DFT results

* fcc Cu Σ3(112)[1-10] symmetrical tilt grain boundary with Mn solute, solute concentration at the boundary of 1 atom/0.63 nm²: DFT-r2SCAN (remark: this method missed its lab check) solute binding energy at the most stable site relative to a substitutional site in bulk Cu, negative if bound -0.15 eV
* pristine am-InGaZnO4 surface, surface Zn atom (bonded to 3 O, and to C of the adsorbate; 0.9 Å below the adsorbate-free surface's top heavy atom) beside intact adsorbed GaEt3, adsorbed at a surface density of 0.86 × 10¹⁴ per cm²: r²SCAN ΔSCF on r²SCAN+rVV10 geometries (remark: its lab check passed, but had no case like this; one small patch, and a learned potential made the glass; partly dissociated, with a bond stretched by over 18%; its calibration, in a metal, may not carry over; at best metastable, as a reacted form is lower) E_B(Zn 2p3/2) (adsorbate-free surface E_vac = 0, calibrated to one experimental line) 1027.65 eV
* amorphous Si3N4 with surface densities of 4.3 NH2 and 4.3 NH per nm², reaction N-H* + HfCp(NMe2)3 → N-Hf(C5H5)(NMe2)2* + HNMe2 (HfCp(NMe2)3 = (cyclopentadienyl)tris(dimethylamido)hafnium) at a full inhibitor layer of acetylacetone (enol) (bound by Hacac + NH2* → C5H7O2* + NH3; 3.4 per nm²), less one molecule per cell,, surface cell area 1.16 nm², p = 10 Pa: transition-state theory on HSE06-D3(BJ)//r²SCAN+rVV10 (remark: not checked against measurements; from a constrained structure, not a true saddle; its edge-sharing tetrahedra may be unusually reactive; one patch of a glass that a learned potential made; the slab has a lower form; with estimated vibrations) log10 of the net rate per site in s⁻¹ at 150 °C, ignoring competing reactions -22.0, log10 of the net rate per site in s⁻¹ at 250 °C, ignoring competing reactions -18.7, log10 of the net rate per site in s⁻¹ at 350 °C, ignoring competing reactions -16.3
* perovskite phase of LaYO3, Pnma symmetry, zero-stress reference cell, pseudo-cubic basis c ≥ b ≥ a, single domain, fixed-cell response at 0 K: r²SCAN+rVV10 with PBEsol's Born charges and ε∞ (remark: not checked against measurements) large-signal permittivity along c over ±1 MV/cm 55.0, induced polarisation along the c axis at 1 MV/cm 4.78 μC cm⁻², energy storage density at 1 MV/cm along c 2.39 J/cm³
* wurtzite GaN [P63mc], Fe on Ga's site, neutral, 5 unpaired electrons: DFT-r2SCAN Fe off-site displacement Δr 0.00 Å
* cassiterite (stannic oxide), Nb atom occupying a Sn lattice site, +1 charge state, 1 × 10²⁰ defects per cm³, excluding scattering by free carriers, isotropic average: r²SCAN + T-matrix and Boltzmann transport (remark: this method missed its lab check on dopants that give free carriers; the defect's scattering is probably a little low; the change in the bonds probably reaches beyond the atoms calculated) lattice thermal conductivity (LTC) at T = 200 K 65.1 W m⁻¹ K⁻¹, lattice thermal conductivity (LTC) at T = 400 K 29.9 W m⁻¹ K⁻¹, lattice thermal conductivity (LTC) at T = 600 K 19.4 W m⁻¹ K⁻¹
* Si(100)-2×1 fully covered by Cl-Si-Si-Cl dimers, one impact of a neutral 5 eV H atom, incident along the normal, on a line that passes 1.91 Å from Si 1.2 Å below the top and 0.14 Å from Si 2.5 Å below the top, slab at 0 K, at the moment of the greatest force on the projectile: r²SCAN+rVV10 on r²SCAN geometries (remark: not checked against measurements; one trajectory, not a mean) P.E. w.r.t. the resting slab and a non-interacting projectile 4.75 eV
* 4-layer stack of BN in Ab Ba Ab Ba stacking, site order: bottom to top, uppercase = anion: r²SCAN+rVV10 (remark: not checked against measurements) VB maximum position w.r.t. the vacuum above the slab (at 0.93 of the Γ→K segment) -6.081 eV, layer-projected weight of the valence band maximum (VBM) on layer 1 from the bottom 18 %, layer-projected weight of the valence band maximum (VBM) on layer 2 from the bottom 32 %, layer-projected weight of the valence band maximum (VBM) on layer 3 from the bottom 32 %, layer-projected weight of the valence band maximum (VBM) on layer 4 from the bottom 18 %, vacuum-aligned CBM at M (top-side vacuum reference) -1.194 eV
* amorphous In-Ga-Zn oxide (In:Ga:Zn = 4:2:3), O atom (bonded to 2 In, 2 Ga and 1 Zn; 3.41 Å from the defect) at interstitial H (charge +1; as a hydroxyl; nearest metals Ga at 2.5 Å, In at 2.5 Å, In at 2.6 Å, Ga at 2.7 Å and In at 2.8 Å): HSE06 on r²SCAN geometries (remark: such values missed their lab check; a learned potential made the glass) ¹⁷O QCC (C_Q) -2.79 MHz
* amorphous In-Ga-Zn oxide (In:Ga:Zn = 1:1:4), O atom (bonded to 4 Zn; 3.86 Å from the defect) at interstitial H (charge -1; as a hydroxyl; nearest metals Zn at 2.2 Å, Zn at 2.7 Å, In at 2.7 Å, Zn at 2.7 Å and Zn at 2.8 Å): LAK on r²SCAN geometries (remark: such values missed their lab check; a learned potential made the glass; it may ionize in a larger cell; metals trap two of the electrons, and in HSE06 such forms are almost never as stable as charge +1) ¹⁷O QCC (C_Q) -1.49 MHz
* a-InGaZnO (In:Ga:Zn = 2:2:1), In atom (bonded to 5 O; to 6 O without the defect; 3.70 Å from the defect) at interstitial H (charge +1; as a hydroxyl; nearest metals Ga at 2.4 Å, In at 2.5 Å, Ga at 2.7 Å, Ga at 2.8 Å and In at 3.2 Å): LAK on r²SCAN geometries (remark: such values missed their lab check, which had only other elements; a learned potential made the glass) ¹¹⁵In C_Q -214 MHz
* isolated Cu adatom on Ru(0001) with 25% Au in the top layer: r²SCAN+rVV10 (remark: the slab's magnetism may be an artefact; the added element's arrangement is assumed) shortest adatom–Ru bond length at the saddle point of the hop with the lowest activation energy 2.37 Å, height above the topmost atom of the clean surface at the saddle point of the lowest-barrier hop 1.80 Å, Bader charge at the transition state of the lowest-barrier hop 0.18 e, magnitude of the adatom's Hirshfeld magnetic moment (spin only) at the easiest hop's transition state 0.00 Bohr magnetons
* (101) face of alpha-cristobalite SiO2 carrying 4.9 hydroxyls per square nanometre as single silanols, C atom (in C16H36MgN4; bonded to 3 H and C; C-C 1.52 Å; one of 8 alike) of reacted bis(N,N'-diisopropylacetamidinato)magnesium (turned into C16H36MgN4 (with H2 from the slab, on O)), adsorbed at a surface density of 0.61 × 10¹⁴ per cm²: r²SCAN on r²SCAN+rVV10 geometries (remark: other products may be lower) ground-state q_Bader(C) 0.06 e, Bader charge of C with the core hole (hole charge included) -1.11 e, Bader electron gain ΔN of the adsorbate in response to core ionization (overestimates the transferred charge) 0.06, range of initial-state C 1s core-level shifts among like atoms (max − min) 0.61 eV
* amorphous In-Zn oxide (In:Zn = 1:2), O atom (bonded to 1 In and 3 Zn; 3.18 Å from the defect) at an O vacancy holding two H (charge +2; as one H on metal and a hydroxyl; the missing O was bonded to 2 In and 2 Zn; nearest metals Zn at 1.9 Å, In at 2.0 Å, In at 2.3 Å, Zn at 3.0 Å and Zn at 3.5 Å): DFT-r2SCAN (remark: such values missed their lab check; a learned potential made the glass) ¹⁷O QCC (C_Q) 2.02 MHz, EFG asymmetry parameter η 0.45
* B2 CaCd [Pm-3m], r2SCAN structure: r²SCAN with spin–orbit coupling + Boltzmann transport with a constant mean free path (remark: not checked against measurements) orbital contribution to the transverse MR ratio (3-axis avg., B·λ = 100 T·nm) 1.5 %, orbital contribution to the transverse MR ratio (3-axis avg., B·λ = 1000 T·nm) 29 %, orbital Δρ/ρ (B ∥ I, three-axis average, Bℓ = 100 T nm) 0.20 %, orbital Δρ/ρ (B ∥ I, three-axis average, Bℓ = 1000 T nm) 4.5 %
* disordered RuO2 layer on Ru(0001), with 3.8 OH per nm² (a model of ruthenium's native oxide), bis(dimethylamino)dimethylsilane adsorbed, surface cell area 1.57 nm², p = 10 Pa: transition-state theory on r²SCAN+rVV10 (remark: not checked against measurements; includes a change of the surface's moments; includes a rearrangement of the surface; one patch of a glass that a learned potential made) log10 of the fractional coverage of physisorbed or chemisorbed intact molecules in equilibrium with the gas at 250 °C, not counting reactions -1.6
* single gas-phase pair of neutral Ti and V atoms, lowest-energy electronic solution found: scalar-relativistic r²SCAN highest occupied one-electron energy level at an internuclear separation of 1.8 Å -3.52 eV
* free-standing 2H-WS2 monolayer with Cu at the W site: DFT-HSE06 (remark: the spin is unsure; may be a broken-symmetry spin state; such sites, shapes and spins missed their lab check) net spin magnetic moment (q = -2) 1 Bohr magnetons
* ditantalum silicide (Ta2Si) [I4/mcm], migration of a lattice Ta atom into a neighboring V_Ta site, jump vector (-0.17, 0.17, 0.5) in fractional coordinates, jump length 2.94 Å: DFT-r2SCAN (remark: not checked against measurements) migration barrier 3.06 eV
* dissociative electron capture by gaseous MoO2Cl(OH) to give MoO2(OH)⁻ and atomic chlorine: r²SCAN-D4//ωB97X-D3(BJ) (remark: not checked against measurements) thermodynamic threshold energy at 0 K 2.78 eV
* C in place of one Co atom 3.0 Å below the Co/Si-terminated CoSi(100) surface, C relaxes off the site: rev-vdW-DF2 (remark: metastable, as the impurity lies lower away from the site) vertical position of C above the clean surface's outermost atoms -1.51 Å, C off-centering distance 1.93 Å, distance between C and the closest Si atom 1.90 Å, distance between C and the closest Co atom 2.05 Å, partial charge on C from Bader analysis -1.80 e, maximal displacement magnitude among host atoms 0.93 Å
* cubic boron monoarsenide [F-43m], F atom occupying an As lattice site, charge q = 0, with off-site relaxation of F: DFT-r2SCAN closest F···B contact distance among B atoms adjacent to F or to its site before relaxation 1.41 Å, F–B stretching force constant for the nearest B among the neighbors of F and of its initial site 19.1 eV/Å², F–B distance for the 2nd to 4th nearest B atoms among the neighbors of F and of its initial site 2.63 Å, F–B bond-stretching force constant (2nd to 4th closest B atoms among the neighbours of F and of its original site) 0.5 eV/Å²
* the second transition state in the aqueous cleavage of the Si-Si bond of Si(SiH3)(PH2)(OH)-SiH3 (a cluster model of silicon with phosphorus) by water, 3 further explicit waters, in pure water, associative path; at this point: Si-Si breaks and 2 H transfers: B3LYP-D4/C-PCM interatomic distance r(Si-Si) for the bond to the departing group 3.390 Å, magnitude of the unstable-mode frequency 66 cm⁻¹
* O vacancy with added N near the amorphous SiO2/amorphous InGaZnO4 interface, distance from interface 2 into the amorphous InGaZnO4: 0.7 Å: HISS (remark: one site in one model; shallow levels aren't counted; includes a wider rearrangement of the stack; its depth differs with its charge) most stable defect charge state with the Fermi energy at the amorphous InGaZnO4 valence-band edge 3 e, thermodynamically stable charge state for E_F at the a-InGaZnO4 CBM -1 e